1. Zr2NbVO8F2 [Cm]: DFT-HSE06 mass density 4.145 g/cm³, mean distance to the closest neighbouring atom 1.842 angstrom, lattice parameter along the a axis 9.169 angstrom, lattice parameter b 6.825 angstrom, c lattice constant 6.679 angstrom, conventional unit cell angle β 109.3 °